compound, system, functional, remark, effective U for charge state +1 [eV]
carbon vacancy close to the interface between a SiO2 overlayer and 4H-SiC(11-20), "at a depth of 0.7 Å in the 4H-SiC from interface 1, site bound to 4 Si", HSE06 hybrid DFT, one site in one model; the defect moves or rebonds away from this site; includes a wider rearrangement of the stack; not converged with the cell's size; this method missed its lab check, 0.22